Calculated properties

non-crystalline HfO2 layer over a non-crystalline InGa3Zn2O8 underlayer, Ga atom (bonded to 5 O at 1.84 to 2.08 Å; 2.5 Å from the defect's centre; 5.7 Å into the amorphous InGa3Zn2O8 from the other interface) at an O vacancy with added 2 H (charge +4; 6.2 Å into the amorphous InGa3Zn2O8 from the interface) in a stack / r²SCAN ΔSCF on HSE06 geometries (remark: atoms' shifts narrowly missed their lab check; one small model of the interface; includes a wider rearrangement of the stack; atoms move off their sites; the passivant doesn't stay bonded at the defect) / Ga 2p core-level shift relative to the same atom in the defect-free structure: 0.56 eV
Si3N4 on the polar planes of GaN, Ga atom (bonded to 1 H at 1.76 Å and 4 N at 2.00 to 2.01 Å; bonded to the added H; 4.0 Å into the GaN from the interface at the N face (000-1) of GaN) at interstitial H (charge -1; 4.6 Å into the GaN from the interface at the N face (000-1) of GaN) in a stack / r²SCAN ΔSCF on HSE06 geometries (remark: atoms' shifts narrowly missed their lab check; one small model of the interface) / ΔBE(Ga 2p) vs. the interior average of defect-free GaN: -0.69 eV
CuAu-I ordered In0.5Ga0.5As, defect pair of a sulfur dopant on an arsenic site and a missing gallium atom, In and Ga in alternate (001) planes (the real alloy is mostly random), charge -2, atom: Ga with 1 S at 2.35 Å and 3 As at 2.46 to 2.48 Å, 2.4 Å from the defect / r²SCAN ΔSCF (remark: such values missed their lab check, which had only other elements; one k-point can split like atoms by about 0.3 eV) / Ga 2p BE shift vs. pristine crystal: -0.17 eV / initial-state contribution to the Ga 2p core-level shift relative to the perfect crystal: -0.24 eV / final-state relaxation contribution to the Ga 2p BE shift from the perfect-lattice value: 0.07 eV
coherently strained Al0.25Ga0.75N on GaN(0001), Ga atom (bonded to 3 N at 1.86 to 1.87 Å; 2.4 Å from the defect's centre; 4.3 Å into the GaN from the interface at the N face (000-1) of GaN) at an N vacancy (charge +3; 3.6 Å into the GaN from the interface at the N face (000-1) of GaN) in a stack / PBEsol ΔSCF on HSE06 geometries (remark: atoms' shifts narrowly missed their lab check; one small model of the interface; the alloy is an ordered stand-in; a final state kept from drawing electrons into an empty level) / ΔBE(Ga 2p) vs. the interior average of defect-free GaN: 1.67 eV / Ga 2p initial-state shift with respect to the average binding energy in the interior of the GaN without the defect: 1.89 eV / final-state contribution to the Ga 2p binding-energy shift relative to the mean line inside defect-free GaN: -0.22 eV
SiO2 on GaN(1-100), Ga atom (bonded to 1 O at 1.84 Å and 2 N at 1.85 Å; 2.0 Å from the defect's centre; 1.1 Å into the GaN from the interface) at an N vacancy (charge +3; 0.6 Å into the GaN from the interface) in a stack / HSE06 ΔSCF (remark: atoms' shifts narrowly missed their lab check; one small model of the interface; includes a wider rearrangement of the stack; atoms move off their sites; not converged with the cell's size) / ΔBE(Ga 2p) vs. the interior average of defect-free GaN: 2.36 eV
amorphous InGaZnO_x (In/Ga/Zn molar ratio 1/2/1), Ga atom (with a share of the trapped electrons; neighbours O at 1.88, 1.97 and 2.03 Å; nearest metal Zn at 2.71 Å; 1.57 Å from the defect) at an O vacancy (charge 0; the missing O was bonded to 1 In, 1 Ga and 1 Zn; nearest metals Ga at 1.6 Å, Zn at 1.8 Å, In at 2.5 Å, Zn at 3.2 Å and Ga at 3.3 Å) / HSE06 ΔSCF on r²SCAN geometries (remark: not checked against measurements; a learned potential made the glass) / XPS chemical shift ΔEb of the Ga 2p level relative to its mean in the defect-free film: -0.45 eV
amorphous gallium-zinc oxide (5:1 Ga:Zn), Ga atom (neighbours O at 1.85, 1.86, 1.89, 1.94 and 2.25 Å; nearest metal Ga at 2.91 Å), non-defective cell, melt-quench realization 5 / HSE06 ΔSCF on r²SCAN geometries (remark: not checked against measurements; a learned potential made the glass) / XPS chemical shift ΔEb of the Ga 2p level relative to its mean in the defect-free film: 0.13 eV
amorphous gallium-zinc oxide (1:1 Ga:Zn), Ga atom (with a share of the trapped electrons; neighbours O at 1.89, 1.90 and 1.97 Å; nearest metal Zn at 2.56 Å; 1.52 Å from the defect) at an O vacancy (charge 0; the missing O was bonded to 1 Ga and 2 Zn; nearest metals Ga at 1.5 Å, Zn at 1.8 Å, Zn at 2.1 Å, Ga at 2.8 Å and Ga at 3.3 Å) / r²SCAN ΔSCF (remark: not checked against measurements; a learned potential made the glass) / XPS chemical shift ΔEb of the Ga 2p level relative to its mean in the defect-free film: -0.29 eV
amorphous InGaZnO_x (In/Ga/Zn molar ratio 4/1/1), Ga atom (with a share of the trapped electrons; neighbours O at 1.91, 1.92 and 1.95 Å; nearest metal In at 2.82 Å; 2.52 Å from the defect) at an O vacancy holding one H (charge -1; as H on metal; the missing O was bonded to 2 In, 1 Ga and 1 Zn; nearest metals Zn at 2.0 Å, In at 2.2 Å, In at 2.3 Å, Ga at 2.5 Å and Ga at 3.3 Å) / HSE06 ΔSCF on r²SCAN geometries (remark: not checked against measurements; a learned potential made the glass; it may ionize in a larger cell; metals trap two of the electrons, and in HSE06 such forms are almost never as stable as charge +1; without the cell's charged background, about 0.2 eV higher per unit of positive charge) / XPS chemical shift ΔEb of the Ga 2p level relative to its mean in the defect-free film: -0.63 eV
amorphous InGaZnO_x (In/Ga/Zn molar ratio 3/1/1), Ga atom (with a share of the trapped electrons; neighbours O at 1.87, 1.94 and 2.11 Å; nearest metal Zn at 2.33 Å; 1.09 Å from the defect) at an O vacancy with one H 3.9 Å away (charge -1; as H on metal; the missing O was bonded to 2 In and 1 Zn; the metals nearest to the vacant site are Ga at 1.1 Å, Zn at 1.8 Å, Zn at 2.0 Å, In at 3.3 Å and Zn at 3.4 Å) / LAK ΔSCF on r²SCAN geometries (remark: not checked against measurements; a learned potential made the glass; it may ionize in a larger cell; metals trap two of the electrons, and in HSE06 such forms are almost never as stable as charge +1; without the cell's charged background, about 0.2 eV higher per unit of positive charge) / XPS chemical shift ΔEb of the Ga 2p level relative to its mean in the defect-free film: -0.32 eV
amorphous InGaZnO_x (In/Ga/Zn molar ratio 2/1/1), Ga atom (neighbours O at 1.82, 1.88, 1.91 and 1.94 Å; nearest metal Zn at 2.89 Å; 2.55 Å from the defect) at interstitial H (charge +1; as a hydroxyl; nearest metals In at 2.5 Å, In at 2.5 Å, Ga at 2.5 Å, Ga at 2.5 Å and In at 2.9 Å) / r²SCAN ΔSCF (remark: not checked against measurements; a learned potential made the glass; without the cell's charged background, about 0.2 eV higher per unit of positive charge) / XPS chemical shift ΔEb of the Ga 2p level relative to its mean in the defect-free film: 0.78 eV
amorphous InGaZnO_x (In/Ga/Zn molar ratio 1/1/4), nearest metal to an H on metal at an O vacancy holding one H (charge +1) / HSE06 ΔSCF on r²SCAN geometries (remark: not checked against measurements; a learned potential made the glass; without the cell's charged background, about 0.2 eV higher per unit of positive charge; some sites include a lasting rearrangement of the glass) / Ga 2p XPS binding-energy shift from the element's average in the defect-free film (mean over 8 Ga-occupied sites): 0.38 eV / lowest Ga 2p binding energy shift among 8 Ga sites with respect to the Ga average in the defect-free film: 0.11 eV / Eb(Ga 2p, highest of 8 Ga sites) − Eb(Ga 2p, defect-free film mean): 0.65 eV / Zn 2p XPS binding-energy shift from the element's average in the defect-free film (mean over 9 Zn-occupied sites): 0.48 eV / lowest Zn 2p binding energy shift among 9 Zn sites with respect to the Zn average in the defect-free film: 0.13 eV / Eb(Zn 2p, highest of 9 Zn sites) − Eb(Zn 2p, defect-free film mean): 1.04 eV